DFT results

orthorhombic indium monosulfide
functional: r²SCAN+rVV10
computed Kane parameter E_p for the transition across the lowest direct bandgap: 4.11 eV